Computed values

Q: What does r2SCAN meta-GGA give for an excess hydrogen atom in a-Ru72B28 (in one cell, at the highest saddle of the easiest endless path, with nearby atoms Ru 1.71, Ru 1.74, Ru 1.76, B 1.93 Å away) (remark: a learned potential made the glass)?
A: The imaginary vibrational frequency of H in the fixed host, lowest of three modes is 146 cm-1, the frozen-host H vibrational frequency ν_2 (second of three in ascending order) is 1320 cm-1 and the vibrational frequency ν_max of H (highest of 3 modes, fixed host) is 1616 cm-1.

Task: estimate the r2SCAN meta-GGA result for an excess hydrogen atom in a-Ti42C17N41 (in one cell, at the highest saddle of the easiest endless path, with nearby atoms C 1.43, C 1.52, Ti 1.87, Ti 1.95 Å away) (remark: a learned potential made the glass).
Answer: imaginary vibrational frequency of H in the fixed host, lowest of three modes 1298 cm-1, frozen-host H vibrational frequency ν_2 (second of three in ascending order) 1044 cm-1 and vibrational frequency ν_max of H (highest of 3 modes, fixed host) 1812 cm-1